DFT results

crystal & case & functional & remark & shortest bond length Si-Si [Å] & longest bond length Si-Si [Å] & bond length Si-S (to the adsorbate) [Å] \\
\hline
bare Si(100), with buckled dimers (p(2×2)) & surface Si atom (bonded to 3 Si, and to S of the adsorbate; 0.3 Å below the adsorbate-free surface's top heavy atom) beside reacted SF4 (split into FS (on Si) and 3 × F (on Si)), coverage 0.85 per nm² & r²SCAN+rVV10 & other products may be lower & 2.35 & 2.42 & 2.13 \\